Computed values

## one Ir atom on a free-standing pristine PtSe<sub>2</sub> monolayer with the octahedral 1T structure
HSE06+rVV10 on r2SCAN+rVV10 geometries results
remark: not checked against measurements; may not be converged; at its deepest site the atom has taken the place of one Pt, which it pushed off; a lower state that displaces an atom of the sheet isn't counted
E<sub>b</sub> for penetration through the sheet, from the most stable site: 1.66 eV

## Nb/1H-MoTe<sub>2</sub> monolayer with one upper-face Te monovacancy (one Nb atom, no substrate)
RPBE on r2SCAN+rVV10 geometries results
remark: not checked against measurements; the top is a crossing of two electronic states; assumes that the spin changes freely; leaving the opening costs more
E<sub>b</sub> for penetration through the sheet, from the most stable site: 3.96 eV